## surface of amorphous HfO2, initially bare, with 7.5 HBr per nm² added, recoil ejection of HfBr3 from the surface, Hf at z_top − 1.29 Å (z_top = highest atom), HfBr3 kicked as one unit along the outward normal, bonded to the surface via 2 Hf-Br and 1 Hf-O, A = 1.19 nm², T = 0 K
r2SCAN molecular dynamics results
remark: not checked against measurements; a learned potential made the glass
estimated final outward KE of escaped HfBr3(OH) following a recoil of 5.974 eV: 2.69 eV
estimated final outward KE of escaped HfBr3(OH) following a recoil of 9.957 eV: 6.59 eV